Simulation summary

We ran LAK on r2SCAN geometries on a Ga atom (neighbours O at 1.81, 1.87 and 1.87 Å; H at 1.61 Å; nearest metal Zn at 3.03 Å; 1.61 Å from the defect) at an O vacancy holding one H (charge -1; as H on metal; the missing O was bonded to 2 Ga and 1 Zn; nearest metals Zn at 1.7 Å, Ga at 1.7 Å, Ga at 2.9 Å, Ga at 3.5 Å and In at 3.8 Å) in amorphous InGaZnO4 of low density (4.75 g/cm³) (remark: such values missed their lab check; a learned potential made the glass; metals trap two of the electrons, and in HSE06 such forms are almost never as stable as charge +1) and found that its quadrupole interaction constant C_Q of the ⁷¹Ga nucleus is 10.8 MHz and its quadrupole asymmetry parameter η is 0.82.